Computed values

a-Sn₀.₁Ge₀.₁₈Se₀.₇₂ by r2SCAN with HSE06's shift (remark: a learned potential made the glass) → index of refraction (n) for 1550 nm light 2.597